An O atom (bonded to 3 In and 1 Zn; 3.18 Å from the defect) at an O vacancy holding two H (charge 0; as two H on metals; the missing O was bonded to 1 Ga and 3 Zn; nearest metals Zn at 1.7 Å, Zn at 1.9 Å, Zn at 2.5 Å, Ga at 3.1 Å and In at 3.4 Å) in InGaZnO4 in the amorphous phase was studied in r²SCAN (remark: such values missed their lab check; a learned potential made the glass), where its ¹⁷O NMR quadrupolar coupling parameter C_Q equals -3.19 MHz and its quadrupole asymmetry parameter η equals 0.29. Within LAK on r²SCAN geometries, an O atom (bonded to 4 Zn; 2.69 Å from the defect) at an O vacancy holding one H (charge +1; as H on metal; the missing O was bonded to 1 In and 3 Zn; nearest metals Zn at 1.7 Å, In at 2.1 Å, Zn at 2.2 Å, Zn at 2.5 Å and Zn at 3.1 Å) in amorphous In-Zn mixed oxide with a molar In-to-Zn ratio of 1:3 (remark: such values missed their lab check; a learned potential made the glass) is found to have a ¹⁷O NMR quadrupolar coupling parameter C_Q of 1.35 MHz. An O atom (of a hydroxyl; neighbours In at 2.17 Å (which has 6 O), In at 2.27 Å (5 O); H at 0.966 Å; 0.97 Å from the defect) at an O vacancy holding two H (charge +2; as one H on metal and a hydroxyl; the missing O was bonded to 2 In and 1 Ga; nearest metals Ga at 1.8 Å, In at 2.2 Å, In at 2.4 Å, Ga at 3.4 Å and Zn at 3.5 Å) in amorphous In-Ga-Zn oxide (In:Ga:Zn = 3:1:2) was studied in r²SCAN (remark: such values missed their lab check; a learned potential made the glass), where its ¹⁷O NMR quadrupolar coupling parameter C_Q equals -6.57 MHz and its quadrupole asymmetry parameter η equals 0.49. An O atom (bonded to 2 In and 2 Zn; 3.89 Å from the defect) at interstitial H (charge -1; as H on metal; nearest metals In at 2.0 Å, In at 2.0 Å, In at 2.3 Å, Zn at 3.0 Å and Zn at 3.0 Å) in a-InGaZnO (In:Ga:Zn = 4:2:3) was studied in r²SCAN (remark: such values missed their lab check; a learned potential made the glass; usually not the lowest form at this charge; includes a lasting rearrangement of the glass), where its ¹⁷O NMR quadrupolar coupling parameter C_Q equals -1.67 MHz and its quadrupole asymmetry parameter η equals 0.80. Within HSE06 on r²SCAN geometries, an O atom (bonded to 4 In; 3.83 Å from the defect) at interstitial H (charge +1; as a hydroxyl; nearest metals Zn at 2.3 Å, In at 2.6 Å, In at 2.7 Å, In at 2.7 Å and Zn at 3.0 Å) in a-InGaZnO (In:Ga:Zn = 5:1:3) (remark: such values missed their lab check; a learned potential made the glass) is found to have a ¹⁷O NMR quadrupolar coupling parameter C_Q of 2.77 MHz. Within r²SCAN, an O atom (bonded to 2 In and 2 Zn; 2.74 Å from the defect) at an O vacancy holding one H (charge +1; as H on metal; the missing O was bonded to 1 In and 3 Zn; nearest metals Zn at 1.9 Å, Zn at 2.0 Å, Zn at 2.2 Å, In at 2.4 Å and Zn at 3.0 Å) in amorphous In-Zn oxide (In:Zn = 1:1) (remark: such values missed their lab check; a learned potential made the glass; the sign means little, as η is near 1) is found to have a ¹⁷O NMR quadrupolar coupling parameter C_Q of 2.52 MHz and a quadrupole asymmetry parameter η of 0.97. Within r²SCAN, an O atom (bonded to 2 In and 1 Ga; to 3 In and 1 Ga without the defect; 2.84 Å from the defect) at an O vacancy holding one H (charge +1; as H on metal; the missing O was bonded to 1 In, 1 Ga and 1 Zn; nearest metals Ga at 1.8 Å, Zn at 1.9 Å, In at 2.2 Å, In at 3.5 Å and Ga at 3.5 Å) in amorphous In-Ga-Zn oxide (In:Ga:Zn = 2:1:2) (remark: such values missed their lab check; a learned potential made the glass) is found to have a ¹⁷O NMR quadrupolar coupling parameter C_Q of 3.22 MHz and a quadrupole asymmetry parameter η of 0.37. An O atom (bonded to 2 Ga; 3.07 Å from the defect) at an O vacancy holding one H (charge +1; as H on metal; the missing O was bonded to 4 Ga; nearest metals Ga at 1.8 Å, Ga at 2.1 Å, Ga at 2.2 Å, Ga at 2.3 Å and Ga at 3.4 Å) in amorphous Ga2O3 was studied in LAK on r²SCAN geometries (remark: such values missed their lab check; a learned potential made the glass), where its ¹⁷O NMR quadrupolar coupling parameter C_Q equals 4.46 MHz. An O atom (bonded to 2 In, 1 Ga and 1 Zn; 2.85 Å from the defect) at an O vacancy holding two H (charge +2; as one H on metal and a hydroxyl; the missing O was bonded to 3 In; nearest metals In at 2.0 Å, In at 2.3 Å, In at 2.6 Å, In at 2.9 Å and In at 3.3 Å) in a-InGaZnO (In:Ga:Zn = 5:1:6) was studied in HSE06 on r²SCAN geometries (remark: such values missed their lab check; a learned potential made the glass), where its ¹⁷O NMR quadrupolar coupling parameter C_Q equals -2.99 MHz. Within LAK on r²SCAN geometries, an O atom (bonded to 3 In; 3.83 Å from the defect) at interstitial H (charge -1; as H on metal; nearest metals Zn at 1.7 Å, In at 2.1 Å, Ga at 2.2 Å, In at 3.2 Å and In at 3.7 Å) in amorphous In-Ga-Zn oxide (In:Ga:Zn = 4:1:1) (remark: such values missed their lab check; a learned potential made the glass; usually not the lowest form at this charge; includes a lasting rearrangement of the glass) is found to have a ¹⁷O NMR quadrupolar coupling parameter C_Q of 5.17 MHz. Within HSE06 on r²SCAN geometries, an O atom (bonded to 1 In, 1 Ga and 2 Zn; 2.96 Å from the defect) at an O vacancy holding one H (charge +1; as H on metal; the missing O was bonded to 1 Ga and 3 Zn; nearest metals Ga at 1.7 Å, Zn at 2.1 Å, Zn at 2.1 Å, Zn at 2.3 Å and Ga at 3.0 Å) in a-InGaZnO (In:Ga:Zn = 1:3:2) (remark: such values missed their lab check; a learned potential made the glass) is found to have a ¹⁷O NMR quadrupolar coupling parameter C_Q of -3.18 MHz.